DFT results

SCAN run on ZrTiPd [P4/nmm], W_Zr, 1 out of 8 finished: density of electronic states g(E) within roughly 0.4 eV on either side of the Fermi level = 0.798 states/eV per atom
DFT-PBEsol run on RbLiCrO4 [P63], F_O (5-fold site), 1 out of 24 finished: net spin magnetic moment per cell = 1 Bohr magnetons, maximum atom-resolved spin moment = 0.701 Bohr magnetons